crystal & symmetry & case & theory & remark & result \\
\hline
gas-phase reaction CdBr2 → CdBr + Br & - & - & r2SCAN-D4//PBE0-D3(BJ) & - & bond-breaking enthalpy at 298 K 331.0 kJ/mol \\
Al2Ti & Cmmm, orthorhombic & off-center substitutional Cl at the Ti site, in the setting with a < b & r²SCAN & not checked against measurements & defect formation energy relative to the lowest-energy Cl site at the Al-rich limit where a native defect becomes spontaneous 0.00 eV; defect formation energy relative to the lowest-energy Cl site at the Ti-rich limit where a native defect becomes spontaneous 0.57 eV; relative formation energy of Cl (most stable site = 0) at chemical potentials midway between the two limits 0.00 eV \\
a-InZnO (In:Zn = 1:3) & - & O atom (bonded to 1 In and 3 Zn; 2.84 Å from the defect) at an O vacancy holding one H (charge +1; as H on metal; the missing O was bonded to 1 In and 3 Zn; nearest metals Zn at 1.7 Å, In at 2.1 Å, Zn at 2.2 Å, Zn at 2.5 Å and Zn at 3.1 Å) & LAK on r2SCAN geometries & such values missed their lab check; a learned potential made the glass & ¹⁷O quadrupole coupling C_Q (eQV_zz/h) 2.72 MHz \\
amorphous In-Ga oxide (In:Ga = 2:1) & - & Ga atom (bonded to 4 O at 1.81 to 1.88 Å) (the higher in coupling of 2 such), defect-free, quenched sample 2 & r²SCAN & such values missed their lab check; a learned potential made the glass & ⁷¹Ga NMR quadrupolar coupling parameter C_Q 30.5 MHz; quadrupolar asymmetry 0.26 \\
ZB Ga0.75Sc0.25N containing 8.33% lutetium (cation basis) & - & 0 GPa, Ga32Sc12Lu4N48 quasirandom supercell, single configuration & HSE06 on r2SCAN+rVV10 geometries & not checked against measurements & relative energy with respect to the wurtzite phase 72.8 meV per formula unit \\
gaseous SeHEt & - & name: ethylhydridoselenium & binary-encounter-Bethe (BEB) theory on Hartree-Fock orbitals with an ωB97M-V threshold & not checked against measurements & peak electron-impact total ionization cross section (TICS) 10.2 Å²; electron energy at the peak of the ionisation cross section 66 eV \\
a-GaZnO (Ga:Zn = 1:1) & - & O atom (bonded to 3 Ga; 3.19 Å from the defect) at an O vacancy holding two H (charge +2; as one H on metal and a hydroxyl; the missing O was bonded to 2 Ga and 2 Zn; nearest metals Ga at 1.8 Å, Zn at 2.6 Å, Zn at 2.9 Å, Ga at 3.0 Å and Zn at 3.1 Å) & HSE06 on r2SCAN geometries & such values missed their lab check; a learned potential made the glass & ¹⁷O quadrupole coupling C_Q (eQV_zz/h) 6.07 MHz \\
perovskite SrTiO3 & - & (001) film clamped to the lattice of SrRuO3, space group Cc, pseudocubic axes a ≤ b & r2SCAN+rVV10 & not checked against measurements; functionals disagree on how polar it is; its symmetry isn't settled; omits the quantum motion that keeps real SrTiO3 non-polar & mean polar off-centring of titanium along the a axis 0.051 angstrom; avg. Ti polar shift ∥ b 0.053 angstrom; average polar shift of Ti in the c direction 0.010 angstrom \\